DFT results

a-SiYOx (Si:Y = 70:30) was studied in r²SCAN+rVV10 (remark: a learned potential made the glass), where its optical relative permittivity ε_opt equals 2.73 and its εs equals 8.03.

Within r²SCAN+rVV10, amorphous As34S34Se32 (remark: a learned potential made the glass) is found to have an optical relative permittivity ε_opt of 6.86 and an εs of 11.0.

Within r²SCAN+rVV10, a-BMgAlSiOx (B:Mg:Al:Si = 57:19:18:6) (remark: a learned potential made the glass) is found to have an optical relative permittivity ε_opt of 2.39 and an εs of 5.26.

Within r²SCAN+rVV10, a-Ge–Se–S (28 at.% Ge, 39 at.% Se and 33 at.% S) (remark: a learned potential made the glass) is found to have an optical relative permittivity ε_opt of 5.17 and an εs of 6.79.

Within r²SCAN+rVV10, a-InGaSnZnOx (In:Ga:Sn:Zn = 50:23:18:9) (remark: a learned potential made the glass) is found to have an optical relative permittivity ε_opt of 4.28 and an εs of 17.1.

a-Si-Mg-O-N (cation ratio Si:Mg = 86:14, N/(N+O) = 0.25) was studied in r²SCAN+rVV10 (remark: a learned potential made the glass), where its optical relative permittivity ε_opt equals 2.75 and its εs equals 6.22.

Within r²SCAN+rVV10, amorphous La73Y18Al9 oxide (remark: a learned potential made the glass) is found to have an optical relative permittivity ε_opt of 4.16 and an εs of 24.6.

a-Al-Si-O-N (cation ratio Al:Si = 50:50, N/(N+O) = 0.38) was studied in r²SCAN+rVV10 (remark: a learned potential made the glass), where its optical relative permittivity ε_opt equals 3.15 and its εs equals 7.51.

a-SiBaNbOx (Si:Ba:Nb = 48:29:23) was studied in r²SCAN+rVV10 (remark: a learned potential made the glass), where its optical relative permittivity ε_opt equals 2.96 and its εs equals 12.2.

a-ZrBaOx (Zr:Ba = 60:40) was studied in r²SCAN+rVV10 (remark: a learned potential made the glass), where its optical relative permittivity ε_opt equals 3.91 and its εs equals 18.6.

amorphous lanthanum tantalum hafnium oxide (Ta/(La+Ta+Hf) = 0.09, Hf/(La+Ta+Hf) = 0.06) was studied in r²SCAN+rVV10 (remark: a learned potential made the glass), where its optical relative permittivity ε_opt equals 4.19 and its εs equals 25.7.

amorphous Ge48S47Se5 was studied in r²SCAN+rVV10 (remark: a learned potential made the glass), where its optical relative permittivity ε_opt equals 9.41 and its εs equals 18.1.

a-SiBZrOx (Si:B:Zr = 50:41:9) was studied in r²SCAN+rVV10 (remark: a learned potential made the glass), where its optical relative permittivity ε_opt equals 2.32 and its εs equals 4.39.

Within r²SCAN+rVV10, amorphous hafnium aluminum oxide (Al/(Hf+Al) = 0.16) (remark: a learned potential made the glass) is found to have an optical relative permittivity ε_opt of 4.23 and an εs of 18.0.

Within r²SCAN+rVV10, amorphous Si92B8 oxynitride with 59% N (remark: a learned potential made the glass) is found to have an optical relative permittivity ε_opt of 3.27 and an εs of 6.43.

Within r²SCAN+rVV10, a-Al-Si-O-N (cation ratio Al:Si = 56:44, N/(N+O) = 0.05) (remark: a learned potential made the glass) is found to have an optical relative permittivity ε_opt of 2.59 and an εs of 6.60.